First-principles data

Task: estimate the optB88-vdW//r2SCAN+rVV10 result for tricarbonyl(trimethylenemethane)ruthenium adsorbed on a full inhibitor layer of (dimethylamino)trimethylsilane (bound by SiMe3(NMe2) → SiC5H14N* + ½ H2; 2.0 per nm²) on pristine Co(0001) (lateral cell area: 1.47 nm²) (remark: not checked against measurements; it binds more strongly between the inhibitors).
Answer: molecular adsorption energy (negative if bound) -0.85 eV